IGZO (R3m), point defect Er_Ga, ordered host, defect in charge state 0; PBEsol (partly with r2SCAN force constants) + T-matrix (remark: not checked against measurements; the real, disordered material conducts heat much less well); phonon-scattering resonance frequency f_res: 2.2 THz
C (Fd-3m), interstitial Si, charge -1, 1 unpaired electron; r2SCAN + T-matrix (remark: not checked against measurements; leaves out scattering by the defect's spin or reorientation); phonon-scattering resonance frequency f_res: 8.1 THz
3C-SiC (F-43m), Pd on C's site, charge +2; HSE06 (partly with r2SCAN force constants) + T-matrix (remark: not checked against measurements; the defect's scattering is probably a little low; a weak resonance can come from the cell's size; from a small supercell, whose images affect the defect strongly); phonon-scattering resonance frequency f_res: 2.2 THz
zinc-blende InAs (F-43m), F on As's site, charge +2, F relaxed off the site; HSE06 (partly with r2SCAN force constants) + T-matrix (remark: not checked against measurements; the defect's scattering is probably a little low; a weak resonance can come from the cell's size); phonon-scattering resonance frequency f_res: 2.5 THz